compound & symmetry & system & method & remark & theoretical direct gap E$_g$,dir [eV] \\
\hline
rhombohedral Ba$_4$N$_2$HBr (11-20) surface & R-3m, rhombohedral & 10.0 Å thick film & HSE06 & - & 1.620 \\
Ga2Al3AsSb4 & Cm & (010) surface, 4.3 Å film & r²SCAN+D3(BJ)-ATM & - & 1.697 \\
rhombohedral YbCsS$_2$ (11-20) surface & R-3m, rhombohedral & 4.0 Å thick film & HSE06 & 4f levels left out & 3.898 \\
BaScAgS2Se & Cmcm & (110) surface, 3.8 Å film & r²SCAN+rVV10 & - & 1.228 \\